Calculated properties

AuCu3-type ScPd<sub>3</sub>, (110) face, terminated by half a plane of Pd, with ScPd beneath
functional: r²SCAN
outer atoms move out from slab middle (Pd): -0.14 Å

monoclinic HfO2 (P21/c), Ca on Hf's site next to In on Hf's site
functional: r²SCAN
metastable transition level above valence band (-2/-3): 0.53 eV

Mg2Te3O8 (C2/c), (001) surface, ending in O over Te, from the bulk band edges
functional: HSE06
electron affinity: 2.0 eV

Au<sub>2</sub>(SeO<sub>3</sub>)<sub>2</sub>(SeO<sub>4</sub>) (Cmc2<sub>1</sub>), gold self-interstitial, atomic chemical potentials pinned by the products of host decomposition
functional: r2SCAN+rVV10 with HSE06 band edges
remark: further charges may be stable
formation energy with Fermi level in mid gap: 0.82 eV

CsNaTiO<sub>3</sub> (Cmcm), oxygen monovacancy, at (0.29, 0, 0) on a 8e lattice site
functional: r2SCAN with HSE06 band edges
remark: further charges may be stable
unpaired electrons (charge +2): 0.00
unpaired electrons (charge +1): 1
unpaired electrons (charge 0): 0.00

AgInAl4Se8 (C2), (001) surface, ending in AgAlSe2 over AlSe and, on the other side, ending in AlSe over Se
functional: r2SCAN+rVV10
mean surface energy: 0.62 J/m²
filled surface states above valence top: 0.29 eV
mean tensile surface stress averaged over directions: 0.3 N/m

Zn<sub>2</sub>Ge<sub>3</sub>O<sub>8</sub> (P4<sub>3</sub>32), (Ge_Zn + Zn_Ge) defect complex, charge: 0
functional: r²SCAN
energy to exchange two nearby atoms: 2.02 eV

CaLu<sub>2</sub>O<sub>4</sub> (Pnma), substitutional promethium on the calcium site, in the growth environment that most promotes this defect
functional: r2SCAN with HSE06 band edges
formation energy with Fermi level in mid gap: -1.68 eV